Calculated properties

| Crystal | Space group | Method | m_h* at 5° from [1−10] [m₀] | m_h* at 11° from [110] [m₀] | Hole effective mass at 5° from the normal to the ab plane [m₀] |
|---|---|---|---|---|---|
| C11H7NO6 | P-1 | r2SCAN+rVV10 | 2.6 | 5.1 | 32 |